Pb3SnSe2Te2 in #99 was studied in r²SCAN+rVV10, where its computed gap between filled and empty levels equals 0.182 eV.
A Cl dopant on a S site (ClS) in Ag2In2STe3 in #5 (on 1 of 4 sublattice sites) was studied in DFT-PBEsol, where its computed gap between filled and empty levels equals 0.000 eV.
Pb substituting for Ge in Li2VGeO5 in P4/nmm (1 in 4) was studied in DFT-HSE06, where its computed gap between filled and empty levels equals 2.358 eV, its net spin moment of the cell equals 2 μB and its largest spin moment on one atom equals 0.782 μB.
A neutral In-on-Sb antisite (site 3 of 4) in In2Ga3AsSb4 in Imm2 (30-atom cell) was studied in rev-vdW-DF2, where its computed gap between filled and empty levels equals 0.000 eV.
A neutral Na-on-K antisite (NaK) (next to 4 As, 4 K and 3 Na) in RbK3Na2As2 (rubidium potassium sodium arsenide) in #156 (calculated in a cell of 32 atoms) was studied in DFT (LDA), where its computed gap between filled and empty levels equals 0.167 eV.
A neutral Cs vacancy (next to 7 Au) in Cs4Au3Ag in Pmm2 (32-atom cell) was studied in DFT-HSE06, where its computed gap between filled and empty levels equals 0.000 eV.
Within DFT-HSE06, a Ta dopant on a Sc site (TaSc) (6-fold site) in ScO (scandium oxide) in #166 (3.85% Ta substitution) is found to have a computed gap between filled and empty levels of 0.100 eV.
Within PBEsol+D3, an As dopant on a Te site (AsTe) in Cd3HgSe2Te2 in #35 (on 1 of 8 sublattice sites) is found to have a computed gap between filled and empty levels of 0.000 eV.
A neutral Al-on-P antisite (AlP) (site 3 of 7) in In5GaAlP7 (indium gallium aluminum phosphide) in #160 (calculated in a cell of 42 atoms) was studied in SCAN0, where its computed gap between filled and empty levels equals 0.000 eV.
A neutral Si-on-Pt antisite (SiPt) in TiPtSi (titanium platinum silicide) in #62 (calculated in a cell of 24 atoms) was studied in DFT-HSE06, where its computed gap between filled and empty levels equals 0.000 eV.
A neutral Ru vacancy (VRu) in intermetallic RuSn in #221 (calculated in a cell of 32 atoms) was studied in MS-PBEl, where its computed gap between filled and empty levels equals 0.000 eV.
A Sr dopant on a Rb site (SrRb) in RbTe (rubidium telluride) in #55 (on 1 of 16 sublattice sites) was studied in DFT (LDA), where its computed gap between filled and empty levels equals 0.000 eV.
A Mn dopant on a Ge site (MnGe) (site 2 of 2) in Ge3N4 in #159 (on 1 of 12 sublattice sites) was studied in optPBE-vdW, where its computed gap between filled and empty levels equals 0.170 eV.
A Rh dopant on a Si site (RhSi) in orthorhombic SiS2 (25% Rh substitution) was studied in DD-PBE0, where its computed gap between filled and empty levels equals 1.957 eV, its net spin moment of the cell equals 1 μB and its largest spin moment on one atom equals 0.519 μB.
A neutral interstitial Cu atom (Cu_i) in SrNi2TeO6 in #146 (calculated in a cell of 40 atoms) was studied in r²SCAN0, where its computed gap between filled and empty levels equals 2.227 eV, its net spin moment of the cell equals 1 μB and its largest spin moment on one atom equals 1.757 μB.
Within DFT-r2SCAN, a W dopant on a Hf site (WHf) in HfPdSi (hafnium palladium silicide) in #62 (6.25% W substitution) is found to have a computed gap between filled and empty levels of 0.000 eV.
A Te dopant on a Hg site (TeHg) in zinc blende HgS (on 1 of 16 sublattice sites) was studied in HISS, where its computed gap between filled and empty levels equals 0.840 eV.
Within DFT-PBEsol, a neutral Sc vacancy in Sc2Rh5AlB2 in P4/mbm (40-atom cell) is found to have a computed gap between filled and empty levels of 0.000 eV.
A neutral Rb vacancy in RbKSe5 in Cm (28-atom cell) was studied in DFT-HSE06 (remark: doubtful: a missing or small moment may come from starting with too little spin, or none), where its computed gap between filled and empty levels equals 0.000 eV.
Within DFT (LDA), BiInTe3 (bismuth indium telluride) in #2 is found to have a computed gap between filled and empty levels of 0.123 eV.
Within DD-r²SCANH, a neutral Na interstitial in Na4UO5 in I4/m (40-atom cell) is found to have a computed gap between filled and empty levels of 0.000 eV, a net spin moment of the cell of 1 μB and a largest spin moment on one atom of 0.227 μB.
Within GAM, a Sb dopant on a Ge site (SbGe) in La6SiGe2Se3 in #2 (on 1 of 6 sublattice sites) is found to have a computed gap between filled and empty levels of 0.000 eV.
A neutral O vacancy (next to 2 Al and 1 V) in AlVO4 in P2/c (24-atom cell) was studied in DFT-r2SCAN, where its computed gap between filled and empty levels equals 0.334 eV.
Within DFT-HSE06, a neutral Mo interstitial in VMo2CrO6 in R3 (40-atom cell) (remark: doubtful: the moment doesn't fit the electron count, so bands are partly filled on this k-mesh) is found to have a computed gap between filled and empty levels of 0.000 eV, a net spin moment of the cell of 3 μB and a largest spin moment on one atom of 2.463 μB.
Within DFT (LDA), chalcopyrite CdGeAs2 (remark: doubtful: the k-points may have missed a band edge, or a crossing of bands) is found to have a computed gap between filled and empty levels of 0.198 eV.
Within DFT-HSE06, a Ru dopant on an Al site (RuAl) in Sr2AlNbO6 (strontium aluminum niobium oxide) in #225 (on 1 of 4 sublattice sites) is found to have a computed gap between filled and empty levels of 1.220 eV, a net spin moment of the cell of 1 μB and a largest spin moment on one atom of 0.808 μB.
Within DFT-PBEsol, a Ti dopant on an Al site (TiAl) (next to 1 N) in Al6C3N2 in #166 (on 1 of 24 sublattice sites) is found to have a computed gap between filled and empty levels of 0.000 eV.
Within DFT-HSE06, a neutral P vacancy (VP) (site 1 of 2) in In8P5As2Sb in #38 (calculated in a cell of 32 atoms) is found to have a computed gap between filled and empty levels of 0.000 eV.
A Mg dopant on a Ga site (MgGa) in SC16 GaAs in #205 (on 1 of 16 sublattice sites) was studied in DFT-r2SCAN, where its computed gap between filled and empty levels equals 0.000 eV.
Within DFT-PBEsol, a neutral F vacancy (VF) (site 3 of 3) in KFeAgF6 (potassium iron silver fluoride) in #5 (calculated in a cell of 27 atoms) is found to have a computed gap between filled and empty levels of 0.110 eV.
Within SOGGA, a Bi dopant on a Pb site (BiPb) in Pb2Sn2S3Se in #166 (on 1 of 8 sublattice sites) is found to have a computed gap between filled and empty levels of 0.000 eV.
Within DD-RSH-CAM, neutral interstitial H (H_i) in CsB3H8 in #63 (calculated in a cell of 72 atoms) is found to have a computed gap between filled and empty levels of 3.820 eV, a net spin moment of the cell of 1 μB and a largest spin moment on one atom of 0.158 μB.